We ran PBE on LiNi3H4 (lithium nickel hydride) [Pm-3m, no. 221] and found that its E_form is -0.16 eV per atom.

We ran PET-OMat-S (machine-learned potential) on MoTa2CN2 [Amm2, no. 38] and found that its E_form is -0.74 eV per atom.